Simulation summary

1. NbSi2 (P6222), O migration by the interstitial mechanism, at the highest saddle for diffusion in three dimensions, O next to 2 Si and 1 Nb: r²SCAN vibrational energy ħω of O in the fixed host (lower of two modes across the path) 64 meV, vibrational energy ħω of O in the fixed host (higher of two modes across the path) 81 meV